Calculated properties

Formula  Space group  System  Method  Remark  Result
amorphous SiO2 with 4.1 OH per nm²  -  surface O atom (bonded to Si, and to Si of the adsorbate; 0.4 Å below the adsorbate-free surface's top heavy atom) beside the adsorbed product of the step O-H* + SiH2(NEt2)2 → O-SiH2(NEt2)* + HNEt2, coverage 0.69 per nm²  r²SCAN on r²SCAN+rVV10 geometries  one small patch, and a learned potential made the glass; the surface is metastable, as it has a lower form; the product may have lower forms  O Bader charge (ground state) -1.62 e; final-state partial charge on O from Bader analysis, including the charge of the core hole -0.90 e
hydroxylated m-HfO2(-111) with 2.3 terminal OH, 2.3 bridging OH and 2.3 H2O per nm²  -  surface O atom (bonded to 4 Hf; 3.0 Å below the surface's top heavy atom; one of 6 alike)  r²SCAN on r²SCAN+rVV10 geometries  -  O Bader charge (ground state) -1.35 e; final-state partial charge on O from Bader analysis, including the charge of the core hole -0.82 e
amorphous InGaZnO4 with 6.9 OH per nm²  -  surface O atom (bonded to Ga, and to Mo of the adsorbate; 0.3 Å above the adsorbate-free surface's top heavy atom) beside the adsorbed product of the step O-MoO2Cl* + H2O → O-MoO2(OH)* + HCl (earlier: MoO2Cl2 binds at O-H and loses Cl as HCl), coverage 0.86 per nm²  r²SCAN on r²SCAN+rVV10 geometries  one small patch, and a learned potential made the glass; the surface is metastable, as it has a lower form; the product may have lower forms  O Bader charge (ground state) -1.11 e; final-state partial charge on O from Bader analysis, including the charge of the core hole -0.68 e
alpha-Al2O3  R-3c  complex of Si on the Al site and an O monovacancy, charge -1, atom: O with 1 Si at 1.84 Å and 3 Al at 1.86 to 2.14 Å, 1.8 Å from the defect  r2SCAN  -  net Bader charge on O in the ground state -1.68 e; defect-induced change in the Bader charge on oxygen -0.01 e